DFT results

formula; functional; remark; Allen–Feldman thermal conductivity κ_AF at room temperature [W/(m·K)]; thermal diffusivity at room temperature [mm²/s]
melt-quenched amorphous Bi-doped TiO₂ (12 cation % Bi); r²SCAN+rVV10; "a learned potential made the glass; this method failed its lab check; its conductivities tend to be low"; 1.09; 0.421
melt-quenched amorphous SiC₁.₁₇₄ (ρ = 2.598 g/cm³); r²SCAN+rVV10; "a learned potential made the glass; the glass is under strong stress; this method failed its lab check; its conductivities tend to be low"; 1.30; 0.647
melt-quenched amorphous Hf₂₂W₈.₅O₆₉.₅; r²SCAN+rVV10; "a learned potential made the glass; this method failed its lab check; its conductivities tend to be low"; 0.671; 0.294
melt-quenched amorphous W-doped HfO₂ (22 cation % W); r²SCAN+rVV10; "a learned potential made the glass; this method failed its lab check; its conductivities tend to be low"; 0.675; 0.292
melt-quenched amorphous Si₂₁.₉P₉.₁K₁.₆O₆₇.₄; r²SCAN+rVV10; "a learned potential made the glass; the cells have voids; this method failed its lab check; its conductivities tend to be low"; 0.763; 0.446
amorphous As30Sb24Te26Se20; r²SCAN+rVV10; "a learned potential made the glass; this method failed its lab check; its conductivities tend to be low"; 0.153; 0.119
melt-quenched amorphous germanium-antimony-selenium (42 at.% Ge, 23 at.% Sb and 35 at.% Se); r²SCAN+rVV10; "a learned potential made the glass; this method failed its lab check; its conductivities tend to be low"; 0.184; 0.130
melt-quenched amorphous Ti₂₄.₁Al₆.₈Nb₃.₁O₆₆; r²SCAN+rVV10; "a learned potential made the glass; this method failed its lab check; its conductivities tend to be low"; 1.22; 0.468